Computed values

FrLiHgTeSe (C2221, No. 20) by vdW-DF-cx (remark: doubtful: it includes the strain energy of another functional's geometry) -> formation energy referenced to the I-4m2 phases of FrLiHgSe2 and FrLiHgTe2 9.195 meV/atom
Fr2Li2Hg2Te3Se (C2, No. 5) by vdW-DF-cx (remark: doubtful: it includes the strain energy of another functional's geometry) -> formation energy referenced to the I-4m2 phases of FrLiHgSe2 and FrLiHgTe2 5.935 meV/atom